DFT results

AuCa2Cu [Amm2] was studied in HSEsol+SOC, where its near-Fermi-level density of states (DOS, window half-width ≈ 0.2 eV) equals 0.439 states/eV per atom and its Fermi-surface average of v_F equals 5.882 10⁵ m/s.